Computed values

HgIn2Se4 [I-4], (100) surface by r²SCAN+rVV10 => semilocal EA 5.29 eV, semi-local DFT ionization potential (IP) 6.31 eV